Computed values

At the PBE level, Zn2GaAlIn2O8 in C2/m shows an energy relative to the composition-weighted average of Zn$_{2}$GaAl$_{3}$O$_{8}$ and Zn$_{2}$GaIn$_{3}$O$_{8}$ in their R-3m forms of 33.20 meV/atom.